Within derived from HSE06 and from r2SCAN's bands fitted to HSE06's (with spin-orbit coupling), orthorhombic Be2AsN3 (Imm2) (temperature: 300, bands: hse06, carriers: holes, doping: 19) is found to have a calculated band gap including spin-orbit coupling of 3.94 eV. Within HSE06 hybrid DFT, BaLa7Y7HfO24 (P1) is found to have a calculated band gap including spin-orbit coupling of 6.20 eV. rhombohedral SnGeO3 (R-3) (temperature: 300, carriers: holes, doping: 19) was studied in r2SCAN's bands with HSE06's correction to the gap (with spin-orbit coupling), where its calculated band gap including spin-orbit coupling equals 2.80 eV. Measurements on B2O3 (amorphous) find an optical gap of 7.2 eV. Within derived from HSE06 and from r2SCAN's bands fitted to HSE06's (with spin-orbit coupling), B2O3-II (temperature: 300, bands: hse06, carriers: electrons, doping: 19) is found to have a calculated band gap including spin-orbit coupling of 10.63 eV. In the lab, BN (P63/mmc) shows a band gap of 6.5 eV (hexagonal, approximate value). hexagonal BN (P6_3/mmc) (temperature: 300, bands: hse06, carriers: holes, doping: 19) was studied in derived from HSE06 and from r2SCAN's bands fitted to HSE06's (with spin-orbit coupling), where its calculated band gap including spin-orbit coupling equals 5.62 eV. Within r2SCAN's bands with HSE06's correction to the gap (with spin-orbit coupling), cubic Sr3LaBi3 (P2_13) (temperature: 600, carriers: electrons, doping: 19) is found to have a calculated band gap including spin-orbit coupling of 0.66 eV. Within derived from HSE06 and from r2SCAN's bands fitted to HSE06's (with spin-orbit coupling), orthorhombic Ba2ZnSe3 (Pnma) (temperature: 300, bands: hse06, carriers: holes, doping: 19) is found to have a calculated band gap including spin-orbit coupling of 2.48 eV. trigonal Sr2TiTa2MoO12 (P3) was studied in HSE06 hybrid DFT, where its calculated band gap including spin-orbit coupling equals 4.63 eV, its ρ equals 5.70 g/cm³ and its energy above the convex hull of competing phases equals 56 meV atom⁻¹. triclinic ordered CaZr0.25Ti0.75SiO5 (P-1) was studied in PBE0, where its calculated band gap including spin-orbit coupling equals 5.68 eV, its ρ equals 3.63 g/cm³ and its energy above the convex hull of competing phases equals 7 meV atom⁻¹. Ge3O3N2 (Cmc21) (temperature: 300, bands: hse06, carriers: electrons, doping: 19) was studied in derived from HSE06 and from r2SCAN's bands fitted to HSE06's (with spin-orbit coupling), where its calculated band gap including spin-orbit coupling equals 4.28 eV. orthorhombic LiSr2Al(CN2)4 (Pban) was studied in r2SCANh, where its calculated band gap including spin-orbit coupling equals 5.23 eV, its ρ equals 3.02 g/cm³ and its energy above the convex hull of competing phases equals 49 meV atom⁻¹. monoclinic CdAlSiAs3 (P2_1) was studied in HSEsol, where its calculated band gap including spin-orbit coupling equals 1.83 eV and its energy above the convex hull of competing phases equals 10 meV atom⁻¹. TlCuHfSe3 (Cmcm) (temperature: 600, carriers: electrons, doping: 19) was studied in r2SCAN's bands with HSE06's correction to the gap (with spin-orbit coupling), where its calculated band gap including spin-orbit coupling equals 1.21 eV. orthorhombic PbLa2Ti4O12 (Amm2) was studied in HSE06 hybrid DFT, where its calculated band gap including spin-orbit coupling equals 3.48 eV, its ρ equals 6.13 g/cm³ and its energy above the convex hull of competing phases equals 32 meV atom⁻¹. Within r2SCAN+U, orthorhombic BiMnGeO5 (Pbam) is found to have a calculated band gap including spin-orbit coupling of 1.57 eV.